Computed values

We ran PBEsol+DMFT on Co5Ir4 [#139] and found that its long-time d-shell moment in the paramagnet (maximum over sites) is 0.614 μ_B, its highest instantaneous on-site magnetic moment of the d electrons is 1.579 μ_B and its quasiparticle mass enhancement is 1.661.
We ran PBEsol+DMFT on AgPd6Hf [#123] and found that its long-time d-shell moment in the paramagnet (maximum over sites) is 0.039 μ_B and its highest instantaneous on-site magnetic moment of the d electrons is 0.596 μ_B.
When a substitutional Ge impurity at the Mn site (site 1 of 2) in CrMn4Se8 [#166] (sublattice concentration 1/8) is calculated with PBEsol+DMFT, the long-time d-shell moment in the paramagnet (maximum over sites) is 4.361 μ_B and the highest instantaneous on-site magnetic moment of the d electrons is 4.421 μ_B.
When orthorhombic CuSrO2(100) (3.6 Å thick layer) is calculated with PBEsol+DMFT, the long-time d-shell moment in the paramagnet (maximum over sites) is 0.809 μ_B and the highest instantaneous on-site magnetic moment of the d electrons is 0.929 μ_B.